C18H20N4NiO6 (P-1) / r2SCAN+rVV10 / calculated direct-gap volume deformation potential a_V 2.99 eV / K 22.4 GPa
ZnGa2Te2Se2 (P1) / r2SCAN+rVV10 / calculated direct-gap volume deformation potential a_V -3.44 eV / K 41.1 GPa
CaMgSi2P4 (I-4) / DFT-r2SCAN / calculated direct-gap volume deformation potential a_V -0.17 eV / K 46.7 GPa
C8H24Cl2N2O (C2/c) / r2SCAN+rVV10 / calculated direct-gap volume deformation potential a_V -3.24 eV / K 14.0 GPa
BaSrYWO6 (P-1) / r2SCAN+U / calculated direct-gap volume deformation potential a_V 0.04 eV / slope of ln(magnetic moment) vs. ln(volume) 0.57 / K 144 GPa
Ba2ZnPN (P21/m) / r2SCAN+rVV10 / calculated direct-gap volume deformation potential a_V 1.57 eV / K 49.5 GPa
BiSeCl (Pnma) / r2SCAN+rVV10 / calculated direct-gap volume deformation potential a_V -0.31 eV / K 23.7 GPa
AuCrGeSe3 (Cmcm) / DFT-r2SCAN / calculated direct-gap volume deformation potential a_V 3.30 eV / slope of ln(magnetic moment) vs. ln(volume) 0.38 / K 51.9 GPa
Cs3MnBr5 (I4/mcm) / r2SCAN+U+rVV10 / calculated direct-gap volume deformation potential a_V -1.63 eV / slope of ln(magnetic moment) vs. ln(volume) 0.00 / K 13.9 GPa
Ca3Cr3(PO4)4 (P-1) / r2SCAN+U / calculated direct-gap volume deformation potential a_V 2.26 eV / slope of ln(magnetic moment) vs. ln(volume) 0.05 / K 75.5 GPa
CoCr2TiO6 (R3) / r2SCAN+U / calculated direct-gap volume deformation potential a_V 0.71 eV / slope of ln(magnetic moment) vs. ln(volume) 0.24 / K 215 GPa
LaZrSbO6 (P312) / DFT-r2SCAN / calculated direct-gap volume deformation potential a_V -2.47 eV / K 130 GPa
C5H6AgNO3 (P21/c) / r2SCAN+rVV10 / calculated direct-gap volume deformation potential a_V 0.73 eV / K 15.9 GPa
CaAt2 (P-3m1) / r2SCAN+rVV10 / calculated direct-gap volume deformation potential a_V 0.00 eV / K 14.2 GPa
SrMg2N2 (P-3m1) / DFT-r2SCAN / calculated direct-gap volume deformation potential a_V -6.03 eV / K 102 GPa
BiAlO3 (R-3) / r2SCAN+rVV10 / calculated direct-gap volume deformation potential a_V 1.63 eV / K 24.7 GPa